DFT results

We ran r2SCAN on Ca8Pd2Au [Cm] and found that its density ρ is 3.50 g/cm3. We ran r2SCAN on CoZr₂PTe [P6₃/mmc, #194] and found that its density ρ is 7.10 g/cm3. When ScMnF₅ [C2/c, #15] is calculated with r2SCAN+U (remark: elastically unstable), the density ρ is 3.26 g/cm3. When AlIr₂TaY [I4̄m2, #119] is calculated with r2SCAN (remark: elastically unstable), the density ρ is 11.9 g/cm3. When RuAg₃O₃F₃ [R3, #146] is calculated with r2SCAN, the density ρ is 6.59 g/cm3. We ran r2SCAN on Co4Ni5 [I4/m] and found that its density ρ is 9.12 g/cm3. When Ga₂Rh₄NiCr [P4/mmm, #123] is calculated with r2SCAN, the density ρ is 10.4 g/cm3. We ran r2SCAN on Ga₈Zn₂Cu [P4/mmm, #123] (remark: elastically unstable) and found that its density ρ is 6.81 g/cm3.